DFT results

dehydrated a-SiO2 surface carrying free OH groups (1.4 per nm²) alongside strained, exposed Si atoms, C atom (in C5H9O2; bonded to 4 C) of reacted tBuCOOH (split into C5H9O2 (on Si) and H (on O)), adsorbate coverage of 0.69 per nm² | HSE06 ΔSCF on r2SCAN+rVV10 geometries (remark: its lab check passed, but had no case like this; one small patch, and a learned potential made the glass; the surface is metastable, as it has a lower form; other products may be lower) | core-level C 1s binding energy (from the vacuum level of the adsorbate-free surface, calibrated to one measured line) 291.45 eV